Calculated properties

CaMgSi2O6 glass, reaction Ca-O + H2O → Ca-OH + H-O of one molecule with one Ca-O bond, at one 2.24 Å bond picked for a low transition state, with the attacked Ca bonded to 5 O, and the leaving O to 1 Si, 1 Mg and 1 Ca at angles of 99° and 107° to the bond, in the product
functional: r²SCAN+rVV10
remark: a learned potential made the glass; other bonds change too; the attacked bond doesn't fully break
Bader charge of the attacked Ca: 1.61 e
Bader charge of the leaving O: -1.55 e
Bader charge of the molecule's O: -1.42 e
Bader charge of the transferred H: 0.69 e